First-principles data

1. tetragonal Ti₂VGe₂ in P4/mbm, (1 0 0) surface plane, 9.8 Å film: r²SCAN+D3(BJ)-ATM (remark: doubtful: it includes the strain energy of another functional's geometry) E_surf 2.44 J m-2
2. CoNi2 in P-3m1, (0001) surface, 18.0 Å film: WC E_surf 2.45 J m-2
3. trigonal Hf₂CoCuGe₂ in P3m1, (112̄0) surface plane, 8.1 Å film: r2SCAN meta-GGA E_surf 2.08 J m-2
4. rhombohedral Fe₄PtNi₃ in R3m, (112̄0) surface plane, 5.1 Å film: PET-OMat-S (machine-learned potential) E_surf 2.19 J m-2
5. trigonal LaScNi₂Ga₂ in P3̄m1, (101̄0) surface plane, 3.7 Å film: r²SCAN+rVV10 E_surf 1.84 J m-2
6. orthorhombic MgCu₂SnSe₄ in Pmn2₁, (1 1 0) surface plane, 10.6 Å film: optB88-vdW (remark: doubtful: it includes the strain energy of another functional's geometry) E_surf 0.45 J m-2
7. hexagonal ordered Ba₀.₅Ca₀.₅As in P6̄m2, (112̄0) surface plane, 14.2 Å film: DFT-LDA (remark: doubtful: it includes the strain energy of another functional's geometry) E_surf 0.81 J m-2
8. tetragonal Sr₂Sb₂Te in I4/mmm, (1 0 0) surface plane, 4.3 Å film: SevenNet-0 (machine-learned potential) E_surf 0.22 J m-2
9. tetragonal indium(III) phosphide in P4₂/mnm, (0 0 1) surface plane, 10.4 Å film: DFT (PBEsol) E_surf 0.67 J m-2; vs expt.: InP (F-43m): surface energy 0.86 J/m² ((110) face, fracture surface energy)
10. orthorhombic NbMo₄ in Fmmm, (0 1 0) surface plane, 4.5 Å film: HSE06 hybrid DFT (remark: doubtful: it includes the strain energy of another functional's geometry) E_surf 2.94 J m-2
11. orthorhombic YZn₂Sn₂ in Cmcm, (0 0 1) surface plane, 4.3 Å film: r2SCAN meta-GGA (remark: doubtful: it includes the strain energy of another functional's geometry) E_surf 0.83 J m-2
12. tetragonal Ca₂Pd₂Bi in P4/mbm, (1 0 0) surface plane, 7.8 Å film: DFT (PBEsol) E_surf 0.90 J m-2
13. orthorhombic Mn₂Fe₂Co in Fmmm, (0 1 0) surface plane, 5.9 Å film: r2SCAN meta-GGA (remark: doubtful) E_surf 1.89 J m-2
14. NbMo in Pm-3m, (110) surface, 11.3 Å film: DFT-LDA (remark: doubtful: it includes the strain energy of another functional's geometry) E_surf 2.96 J m-2
15. bct Sn in I4/mmm, (001) surface, 6.7 Å film: DFT (PBEsol) E_surf 0.37 J m-2; vs expt.: Sn (I41/amd): mean surface energy 0.69 J/m²
16. TiVO4 in P21/m, (001) surface, 17.9 Å film: SevenNet-l3i5 (machine-learned potential) E_surf 0.75 J m-2